Computed values

compound & space group & system & functional & remark & result \\
\hline
gaseous Ti(SiH3)Br3 & - & - & ωB97X-D3(BJ) & - & dipole moment 0.12 D \\
cubic TaC & Fm-3m & randomly distributed H_C substitutional defects, 2.9 per 100 lattice sites, or 6% of the C sites, atoms at rest, averaged over directions & LDA + Kubo-Greenwood on PBEsol geometries & not checked against measurements & residual resistivity 32.7 μΩ cm; residual resistivity per defect concentration 11 μΩ cm per % of sites \\
TiSi2 & Fddd & Zn migration by the vacancy mechanism, on Si's site, paired with a vacancy of Si, axes a < b < c & r²SCAN & not checked against measurements & solute-vacancy binding energy (positive if they attract) 0.21 eV \\
S-adsorbed Mo(110) (θ = 3.6 S/nm², initially adsorbate-free surface) & - & removal of one surface atom as Mo(g), 0.84 nm² cell & r2SCAN+rVV10 & not checked against measurements; an upper bound & removal energy (at the easiest site found, with any ligands taken from the surface) 7.27 eV \\
a free-standing (001) film of 6 cation layers cut from polar orthorhombic (Pca21) HfO2 & - & polar axis c, 1×2 cell, with 2 × (OH⁻ added on the positive face and H⁺ added on the negative face), doped with 1 Zr for Hf per 52 Å² cell, dopants in the middle layers & LDA on r2SCAN+rVV10 geometries & not checked against measurements & solution energy (taking up monoclinic ZrO2 and giving off monoclinic HfO2) -0.031 eV per Zr \\
bare (111) face of copper & - & bis(ethylcyclopentadienyl)ruthenium adsorbed on a full inhibitor layer of HCOOH (bound by HCOOH → CHO2* + ½ H2; 6.7 per nm²), less one molecule per cell,, 1.48 nm² cell & transition-state theory on rev-vdW-DF2//r2SCAN+rVV10 & not checked against measurements; with estimated vibrations & Arrhenius activation energy of molecular desorption (250 °C) 0.73 eV; log10 of the rate constant of molecular desorption in s⁻¹ (150 °C) 9.5; log10 of the rate constant of molecular desorption in s⁻¹ (250 °C) 11.2; log10 of the rate constant of molecular desorption in s⁻¹ (350 °C) 12.3 \\
B1 MgO & - & Zr(Mg) & HSE06 & - & distance from the Zr atom to its nearest neighbour, O (charge +2) 2.08 Å; displacement of the Zr atom from the lattice site (charge +2) 0.00 Å; distance from the Zr atom to its nearest neighbour, O (charge +1) 2.10 Å; displacement of the Zr atom from the lattice site (charge +1) 0.00 Å; distance from the Zr atom to its nearest neighbour, O (charge 0) 2.21 Å; displacement of the Zr atom from the lattice site (charge 0) 0.00 Å \\
cubic diamond (C) & - & Ce(C), charge +2, no free-carrier scattering & PBEsol (partly with r2SCAN force constants) + T-matrix and Boltzmann transport & the same calculation in r2SCAN missed its lab check on dopants that give free carriers; from a small supercell, whose images affect the defect strongly & lattice thermal conductivity at 300 K (1e17 defects/cm³) 2280 W/(m K); lattice thermal conductivity at 300 K (1e18 defects/cm³) 2060 W/(m K); lattice thermal conductivity at 300 K (1e19 defects/cm³) 1270 W/(m K); lattice thermal conductivity at 300 K (1e20 defects/cm³) 369 W/(m K) \\
wurtzite ZnO & P63mc & Ga on Zn's site, charge +1, no free-carrier scattering, 1e20 defects/cm³, 300 K, relaxation-time approximation & PBEsol (partly with r2SCAN force constants) + T-matrix and Boltzmann transport & the same calculation in r2SCAN missed its lab check on dopants that give free carriers; the defect's scattering is probably a little low & phonon frequency (below which 50% of the heat is carried) 2.0 THz; phonon mean free path (below which 50% of the heat is carried) 140 nm \\
gas-phase reaction Al(CH3CH(CH3)O)(CH3)2 + Si(OH)(OSiH3)3 → Al(OSi(OSiH3)3)(CH3)2 + CH3CH(CH3)OH & - & second reactant: a molecular model of a lone silanol; surface modeled: silica & ωB97X-D3(BJ) & - & H-O distance (new bond in the second product) 0.96 Å; H-O Mayer bond order (new bond in the second product) 0.98 \\
3C-SiC (F-43m) with Bi on 6.25% of the C sites (3.0×10²¹ cm⁻³) & - & periodic array of neutral dopants, at the undoped r2SCAN lattice, no spin-orbit coupling & LAK on r2SCAN geometries & not checked against measurements; the valence band edge is ill-defined & shift on doping of the lowest level into which the valence band edge splits -0.721 eV; spectral weight of the lowest level into which the valence band edge splits 49 %; shift on doping of the second-lowest level into which the valence band edge splits 0.921 eV; spectral weight of the second-lowest level into which the valence band edge splits 44 % \\
dissociative electron attachment to gas-phase SiHFCl yielding F⁻ and SiHCl & - & - & CCSD(T)//ωB97X-D3(BJ) & not checked against measurements & thermochemical threshold energy at 0 K 1.76 eV \\